Computed values

Calculations on an S atom (in F3S, which has no bond to the surface; bonded to 3 F) of reacted SF6 (split into F3S (with no bond to the surface) and 3 × F (on Ru)) on Ru(0001) surface with a 1/4 ML p(2×2) oxygen adlayer in hcp hollow sites (coverage 0.99 per nm²) with r²SCAN ΔSCF on r²SCAN+rVV10 geometries (remark: its lab check passed, but had no case like this; other products may be lower; a charge-transfer final state, so the main line may lie higher) yield a S 2p3/2 core-electron binding energy (CEBE) from EF on a scale anchored to one measured line of 168.49 eV.
Calculations on an S atom (in SH; bonded to H, and to Hf of the surface) of reacted H2S (split into SH (on Hf) and H (on O)) on clean monoclinic HfO2(-111) surface (coverage 0.76 per nm²) with HSE06 ΔSCF on r²SCAN+rVV10 geometries (remark: its lab check passed, but had no case like this; other products may be lower) yield a S 2p3/2 core-electron binding energy (CEBE) from the adsorbate-free substrate's vacuum level on a scale anchored to one measured line of 166.78 eV.